Calculated properties

| Crystal | Case | Method | Remark | Initial-state indium 1s core-electron binding energy minus its mean value in the film without defects [eV] | Initial-state In 1s core-level binding energy shift relative to the same atom in the defect-free structure [eV] |
|---|---|---|---|---|---|
| a-InGaZnO4 model prepared by cooling at 3 K/ps | In atom (with a share of the trapped electrons; neighbours O at 2.09, 2.09 and 2.15 Å; nearest metal Ga at 2.62 Å; 3.93 Å from the defect) at interstitial H (charge -1; as a hydroxyl; nearest metals Ga at 2.2 Å, In at 2.5 Å, Zn at 2.6 Å, Ga at 2.7 Å and Ga at 2.8 Å) | r²SCAN | not checked against measurements; a learned potential made the glass; it may ionize in a larger cell; metals trap two of the electrons, and in HSE06 such forms are almost never as stable as charge +1; includes a lasting rearrangement of the glass; without the cell's charged background, about 0.2 eV higher per unit of positive charge; with the core hole its sign may differ | -0.10 | -0.50 |